Computed values

vdW-DF-C09 gives PbTe2Zn (P4/mmm, no. 123) a density of states within about 0.2 eV of the Fermi energy of 0.364 states/eV per atom.
TPSS gives O8Sb2SrTi (C2/c, no. 15) a calculated minimum direct band gap of 2.342 eV.
DFT (PBEsol) gives W3Co2Al3 (P-62m) (-2.4% biaxial strain in the (11-20) plane) a density of states within about 0.2 eV of the Fermi energy of 0.651 states/eV per atom, a strain-induced change in total energy of 12.40 meV/atom and an avg. in-plane stress (+ = tension) of -5.466 GPa.
HSE06 hybrid DFT gives AlGaS2Te (P43) a relative energy E_rel (reference: Pmm2 ordering) of -0.066 meV/atom.